{"compound": "amorphous InGaZnO4 quenched at 270 K/ps", "system": "Zn atom (neighbours O at 1.87, 2.10, 2.21 and 2.30 Å; H at 1.67 Å; nearest metal Zn at 2.62 Å; 1.67 Å from the defect) at interstitial H (charge -1; as H on metal; nearest metals Zn at 1.7 Å, Zn at 1.7 Å, Zn at 2.4 Å, Zn at 2.5 Å and Zn at 3.0 Å)", "method": "DFT-r2SCAN", "remark": "such values missed their lab check; a learned potential made the glass; usually not the lowest form at this charge; the sign means little, as η is near 1", "electric quadrupole interaction constant C_Q(⁶⁷Zn) [MHz]": -35.8, "η_Q": 0.97}